ωB97M-V/SMD//B3LYP-D4 gives the first intermediate in the aqueous cleavage of the B-N bond of B(NH2)2-NHB(NH2)2 (a cluster model of boron nitride) by HF2⁻ (3 further explicit waters, etchant at 1 mol/L, associative path; at this point: adduct) a B-N Wiberg bond order (bond to the leaving group) of 0.86, an intrinsic atomic orbital charge on the central B of 0.83 e, an intrinsic atomic orbital charge on the leaving N of -0.88 e and a B-F Wiberg bond order (new bond) of 0.67.